Computed values

## RbNaTi2O5 (Cm, #8)
HSE06 results
theoretical band gap: 5.13 eV

## NaAl2SbTe2 (I-4m2)
HSEsol results
theoretical band gap: 1.74 eV

## MgZn2BeTe4 (I-4, #82), start: r²SCAN
GW (G₀W₀@r²SCAN) results
theoretical band gap: 3.31 eV

## high-temperature hexagonal CsCuCl3 (P63/mmc)
PBE results
theoretical band gap: 0.00 eV
observed: CsCuCl3 (hexagonal, P6122): optical gap 2.2 eV (film, 298 K, direct, UV-Vis Tauc plot)